Calculations on the Mg₂AsCl (112̄0) surface in R3m, rhombohedral (8.7 Å thick film) with DFT (PBEsol) yield an ionization energy of 5.29 eV.